First-principles data

formula & space group & method & lowest zone-center optical phonon frequency (negative if imaginary) [cm^-1] \\
\hline
TiSnPtS6 & R3 & rVV10 & 29.10 \\
rhombohedral AgCu$_{3}$Al$_{3}$ & R3m & DFT-PBEsol & 53.56 \\
monoclinic La$_{2}$AgP$_{2}$O & C2/m & DFT-PBEsol & 51.62 \\
monoclinic Ag$_{8}$In$_{3}$ & C2/m & PET-OMAD-S (machine-learned potential) & 44.81 \\